Calculated properties

Q: What does r2SCAN+rVV10 give for BiInCl6 in C2?
A: The quadrupole coupling size (In) is 16.3 MHz and the highest NQR line (In) is 2.64 MHz.

Q: What does r2SCAN+U give for Ba2CoIr3O12 in C2/m?
A: The quadrupole coupling size (Co) is 131 MHz and the highest NQR line (Co) is 25.6 MHz.

Task: estimate the DFT (r2SCAN) result for CsHS2O7 in P-1.
Answer: field gradient Vzz (Cs) -3.13 ×10²¹ V/m², field gradient's asymmetry (Cs) 0.83, quadrupole coupling size (Cs) 0.260 MHz, highest NQR line (Cs) 0.052 MHz, field gradient Vzz (H) 2.34 ×10²¹ V/m² and field gradient's asymmetry (H) 0.15

Q: What does DFT (r2SCAN) give for Mn2AuS4 in Fd-3m?
A: The absorption of a small sphere in water (400 to 700 nm) is 17 μm²/μm³ and the absorption of a small sphere in water (700 to 1350 nm) is 10 μm²/μm³.

Task: estimate the DFT (r2SCAN) result for Sr3Ga2Al3 in P63/mmc.
Answer: states at the Fermi level per eV per atom of its element (Sr 4d) 0.36, states at the Fermi level per eV per atom of its element (Ga 4s) 0.029, states at the Fermi level per eV per atom of its element (Ga 4p) 0.45 and states at the Fermi level per eV per atom of its element (Al 3p) 0.27

Q: What does DFT (r2SCAN) give for Ca2AgAu2Zn in Ibam?
A: The volume is 22 Å³/atom.

Task: estimate the r2SCAN+rVV10 result for Cs2LiLuAs2 in Ibam.
Answer: distance to the next valence band 0.53 eV

Task: estimate the r2SCAN+rVV10 result for Tl3Hg2USe6 in C2/m.
Answer: formation energy -0.7 eV/atom

Q: What does r2SCAN+rVV10 give for Y5AlBi2 in Pbam?
A: The magnetisation is 0.12 T and the spin polarisation at Fermi level is -13 %.

Task: estimate the r2SCAN+rVV10 result for Hg3BeTe4 in I-42m.
Answer: bulk modulus 47 GPa

Task: estimate the DFT (r2SCAN) result for Ca2MgAl2Si3O12 in P1.
Answer: electron mass (at 3° from [111]) 0.43 m_e, electron mass (at 8° from [01−1]) 0.48 m_e and electron mass (at 26° from the normal to the bc plane) 0.49 m_e

Q: What does DFT (r2SCAN) give for Sc3Zn4In2 in C2/m?
A: The elastic constant (C44) is 51.0 GPa, the elastic constant (C55) is 46.9 GPa, the elastic constant (C66) is 57.1 GPa, the elastic constant (C15) is 16.6 GPa, the elastic constant (C25) is 3.9 GPa and the elastic constant (C35) is 2.4 GPa.

Q: What does DFT (r2SCAN) give for Ti6NbIn in Pm-3?
A: The states at the Fermi level is 1.09 per eV per atom.

Task: estimate the hybrid DFT (HSE06) result for BaWN3 in P1.
Answer: theoretical band gap 2.1 eV

Task: estimate the r2SCAN shifted to the HSE06 gap result for Sr2ZnRuO5 in Cmc21.
Answer: refractive index at long wavelengths 2.16, electronic permittivity 4.64, refractive index at 589 nm 2.26, birefringence at long wavelengths 0.232, birefringence at 589 nm 0.302 and onset of direct absorption at 1 per μm 3.12 eV

Q: What does r2SCAN+rVV10 give for Hg3PaS2Cl6 in C2/m?
A: The mean Bader charge (Hg) is 0.70 e, the mean Bader charge (Pa) is 2.50 e, the mean Bader charge (S) is -0.40 e and the mean Bader charge (Cl) is -0.64 e.